Computed values

At the HSE06 level, the tetragonal PdCu8 (100) surface in No. 139 (3.8 Å thick) (remark: doubtful: it includes the strain energy of another functional's geometry) shows a surface energy of 1.47 J/m^2.